r2SCAN gives orthorhombic ordered KGeTa₀.₅Nb₀.₅O₅ in Pna2₁ a density of 4.39 g/cc, a signed distance to the hull of all other phases (positive above) of 1 meV atom⁻¹ and a cohesive energy of 5.73 eV/atom. r²SCANh predicts that K2CdSnTeSeS2 in P1 has a net magnetic moment μ of 0.00 μB/atom. Boltzmann equation in r²SCAN+U predicts that monoclinic Ca₂AgNi₂V₂O₈(AsO₄) in P2₁/c (temperature: 300) has a mean relative phonon linewidth at 300 K (r2SCAN+U) of 3.4 % and a r2SCAN+U coherence fraction κC/(κP + κC) at 300 K of 51 %. r²SCAN, from the optical spectrum predicts that cubic In₂GaO₄ in Fd3̄m has an ωp,intra of 3.59 eV. strained cells' stresses (r²SCAN+rVV10) gives orthorhombic Cu₂SiTe₃ in Cmc2₁ (temperature: 600, bands: hse06, carriers: holes, doping: 19) a longitudinal elastic modulus (AMSET input) of 99 GPa. AMSET without the carriers' screening of phonons (r²SCAN's bands fitted to HSE06's, with spin-orbit coupling) predicts that trigonal gallium monotelluride in P3̄m1 (temperature: 600, bands: hse06, carriers: holes, doping: 19) has a relative contribution of polar optical phonons to hole scattering in the pure crystal at 600 K of 82 %, a 1/τ_POP (holes, pure crystal, 600 K) of 51.9 per ps and an AMSET thermopower at 600 K for 10¹⁹ cm⁻³ hole doping of 248 μV K⁻¹. PBEsol gives orthorhombic Au₅Si₃ in Pnc2 a bulk modulus of 119 GPa. r²SCANh predicts that rhombohedral LiMgTiNbO₆ in R3 has a calculated smallest direct gap of 5.19 eV, a calculated E_gap with SO coupling of 5.16 eV, a density of 4.23 g/cc and a signed distance to the hull of all other phases (positive above) of 7 meV atom⁻¹. r2SCAN predicts that orthorhombic Re₃CoOs in Pmma has an atomic volume of 13.7 Å³/atom. r2SCAN predicts that alpha-aluminium trifluoride in R3̄c has a density of 3.24 g/cc, a signed distance to the hull of all other phases (positive above) of -3833 meV atom⁻¹ and a cohesive energy of 5.43 eV/atom. As measured, it has a density of 3.07 g/cm³ (288 to 298 K) and a cohesive energy of 2067.5 kJ/mol (298 K, enthalpy of atomisation at 298.15 K). HSE06 gives monoclinic CaTa₂N₄ in C2/m a calculated energy band gap of 2.18 eV. r2SCAN gives Ge24Se5 in Imm2 a net magnetic moment μ of 0.00 μB/atom. r²SCAN+rVV10 gives orthorhombic GeSeS in I2₁2₁2₁ an E_f of -0.35 eV/atom. r²SCAN+rVV10 gives cubic Ca₂AuBi in Fm3̄m a bulk modulus of 48 GPa. r2SCAN predicts that LaP3N6 in Pbca has a bulk modulus of 116 GPa. r2SCAN predicts that orthorhombic Sc₃ReOs₂Ge₂B in Amm2 has an E_f of -0.65 eV/atom. Meep, on r²SCAN with the gap of HSE06 predicts that NiO2 in Pnma has an extinction ratio of the wire-grid polariser at a wavelength of 365 nm of 23.7 dB and a wire grid polarizer transmission (365 nm) of 64 %. r²SCAN+U+rVV10 predicts that trigonal V₂B₂N₂(BF₄)F₃ in P312 has a bulk modulus of 45 GPa. Boltzmann equation in the hybrid HSE06 predicts that monoclinic Li₆C₃Cl₂ in P2₁/c (temperature: 300) has a mean phonon thermal conductivity at 300 K from Boltzmann transport with the HSE06 hybrid functional of 2.13 W m-1 K-1, a min. principal κL (300 K, BTE, HSE06) of 1.92 W m-1 K-1, a ratio of maximum to minimum directional lattice thermal conductivity at 300 K from the Boltzmann transport equation with HSE06 of 1.21, a mean ratio of phonon linewidth to phonon frequency at 300 K from the Boltzmann equation with HSE06 force constants of 7.13 % and a fractional contribution of the wave-like channel to κph at T = 300 K (BTE, HSE06 force constants) of 32.87 %. phonons alone in r²SCAN, at 300 K predicts that trigonal Ni₄Be₅Si₂ in P3̄m1 has an electron mean free path λ at 300 K (r2SCAN) of 14.2 nm. r2SCAN predicts that tetragonal CdPbP₈ in P4/nmm has a net magnetic moment μ of 0.00 μB/atom. r²SCAN+rVV10 gives AgBiTe2 in R-3m a shear modulus G of 21 GPa and a Young's modulus of 57 GPa. Boltzmann equation in r²SCAN predicts that monoclinic Al₂SnO₅ in C2/c (temperature: 300, grain: 20) has an isotropic average of the lattice thermal conductivity tensor at 300 K (Boltzmann transport, r2SCAN meta-GGA) of 12.87 W m-1 K-1, a smallest principal value of the lattice thermal conductivity tensor at 300 K from the Boltzmann transport equation with r²SCAN of 12.01 W m-1 K-1, a max/min LTC anisotropy at 300 K (DFT-r2SCAN + BTE) of 1.19, an average frequency-normalised phonon linewidth at 300 K (Boltzmann transport, r2SCAN) of 1.29 %, an off-diagonal share of the lattice thermal conductivity at 300 K from r2SCAN Boltzmann transport of 4.13 % and an isotropically averaged lattice contribution to the thermal conductivity for a crystallite size of 20 nm at 300 K (DFT, r2SCAN) of 4.7 W m-1 K-1. HSE06 gives GeBO3 in R-3 a net magnetic moment μ of 0.00 μB/atom. r²SCAN, of the electrons alone, at long wavelengths gives rhombohedral LiErSe₂ in R3̄m an optical birefringence of 0.227 and a refractive index (RI) of 2.455. PBEsol, with HSE06's band energies predicts that delafossite copper(I) gallium oxide in R3̄m (carriers: electrons) has an acoustic-mode share of the resistance to electron transport, to the nearest 5 percent of 5 % and a HSE06 electron DOS effective mass of 0.47 m_0. PBEsol, with independent particles gives Bi3Rh3O11 in Pn-3 (gap: HSE06, wavelength: 248, period: 100, width: 30, height: 150) a n (film, λ = 248 nm) of 2.83 and an extinction coefficient k of the film at 248 nm of 1.90. Boltzmann equation in r²SCAN+D4 predicts that rhombohedral GaSiSe in R3̄m (temperature: 300) has an isotropic average of the lattice thermal conductivity tensor at 300 K (Boltzmann transport, r2SCAN meta-GGA) of 24.84 W m-1 K-1, a smallest principal value of the lattice thermal conductivity tensor at 300 K from the Boltzmann transport equation with r²SCAN of 2.19 W m-1 K-1, a r2SCAN+rVV10 anisotropy ratio (max/min) of the lattice thermal conductivity at 300 K of 16.5, a mean phonon Γ/ω (r2SCAN+vdW, 300 K) of 0.6 % and an off-diagonal share of the lattice thermal conductivity at 300 K from r2SCAN Boltzmann transport of 0.18 %. r²SCAN with independent particles and HSE06's gap predicts that monoclinic Mg₂AsI₆Br in C2/m has an Abbe number of 8.2, a polarization-dependent absorption edge shift of 0.27 eV, an ion-clamped dielectric constant within the independent-particle approximation (IPA) of 4.85, a photovoltaic efficiency limit for an absorber thickness of 500 nm of 2.6 % and an abs. coeff. (589 nm) of 0.00 per μm. r²SCAN+rVV10 predicts that trigonal Sr₉Y₂O₁₂ in P3̄m1 has an E_f of -3.23 eV/atom. r2SCAN predicts that rhombohedral ScRhO₃ in R3c has a density of 5.87 g/cc and a cohesive energy of 5.94 eV/atom. r²SCAN+U gives hexagonal ordered Ba₀.₂₅Sr₀.₇₅MnO₃ in P6̄m2 an atomic volume of 12.0 Å³/atom.